Q: What does r2SCAN meta-GGA give for Ti3CAs (Cmcm, no. 63) (remark: metallic, and in good metals electrons carry most of the heat)?
A: The Wiedemann–Franz electronic thermal conductivity at 300 K is 22 W/m-K, the bulk-to-shear modulus ratio is 1.54, the vl is 7.60 km s⁻¹, the shear wave velocity is 4.48 km s⁻¹, the mean sound speed is 4.97 km s⁻¹, the characteristic Debye temperature Θ is 618 K and the minimum lattice thermal conductivity is 1.6 W/m-K.